According to AFQMC on cohesion (against r²SCAN), BaCa2P2 in P-3m1 has a ΔE_coh (AFQMC − DFT) of -0.17 eV/atom.
At the AFQMC on cohesion (against r²SCAN) level, BaAgP in P63/mmc shows a ΔE_coh (AFQMC − DFT) of -0.13 eV/atom.
At the AFQMC on cohesion (against r²SCAN) level, Ruddlesden-Popper Ba2SnO4 shows a ΔE_coh (AFQMC − DFT) of -0.05 eV/atom.
According to AFQMC on cohesion (against r²SCAN+rVV10), LiAlGeSe4 in #82 has a ΔE_coh (AFQMC − DFT) of -0.04 eV/atom.
According to AFQMC on cohesion (against r²SCAN), CuZn2GaTe4 in #121 has a ΔE_coh (AFQMC − DFT) of 0.03 eV/atom.
According to AFQMC on cohesion (against r²SCAN), cubic double perovskite Ba2ZnWO6 has a ΔE_coh (AFQMC − DFT) of 0.00 eV/atom.
At the AFQMC on cohesion (against r²SCAN+rVV10) level, Cu2HgBr4 in #121 shows a ΔE_coh (AFQMC − DFT) of -0.12 eV/atom.
At the AFQMC on cohesion (against r²SCAN) level, Mg3MoN4 in #121 shows a ΔE_coh (AFQMC − DFT) of -0.01 eV/atom.